| compound | space group | system | method | density of states within about 0.4 eV of the Fermi level [states/eV per atom] |
|---|---|---|---|---|
| Ni<sub>3</sub>GeSi<sub>2</sub> | Pm | -1% uniaxial strain along [001] | PBEsol | 0.315 |
| ZrMoN<sub>2</sub> (zirconium molybdenum nitride) | P3m1 | - | LDA | 0.398 |